First-principles data

Task: estimate the r²SCAN+SOC result for the tin tungsten oxide SnWO5 (space group Pmc2_1).
Answer: electron effective mass 1.25 m_e

Task: estimate the rSCAN result for PbSi5C6 (space group Cm) (remark: doubtful).
Answer: electron effective mass 0.31 m_e

Task: estimate the GGA-PBE result for Sn4Se7S (space group R3m).
Answer: electron effective mass 0.35 m_e

Q: What does r²SCAN give for a nanosheet of MoTe4Br (space group P-1) (1 layer)?
A: The electron effective mass is 0.47 m_e.

Task: estimate the LDA result for AuAsP2Se7 (space group C2) (remark: doubtful: the gap is so narrow that the bands may be inverted).
Answer: electron effective mass 0.37 m_e

Q: What does rev-vdW-DF2 give for wurtzite-derived Zn3MoN4 (remark: doubtful)?
A: The electron effective mass is 1.48 m_e.

Task: estimate the rSCAN result for a nanosheet of lead iodide PbI2 (space group Cmce) (1 layer).
Answer: electron effective mass 0.28 m_e

Q: What does r²SCAN give for the sodium selenide Na2Se3 (space group Cmc2_1) (remark: doubtful)?
A: The electron effective mass is 0.41 m_e.

Q: What does LDA give for a nanosheet of BiSbSeTe2 (space group R3m) (2 layers)?
A: The electron effective mass is 0.08 m_e.

Task: estimate the GGA-PBE result for InSc3O6 (space group R3).
Answer: electron effective mass 0.61 m_e

Task: estimate the PBE+D3(BJ) result for a nanosheet of epsilon-InSe (space group P-6m2) (1 layer).
Answer: electron effective mass 0.18 m_e

Task: estimate the r²SCAN result for Ge2SiCN4O2 (space group P1).
Answer: electron effective mass 0.55 m_e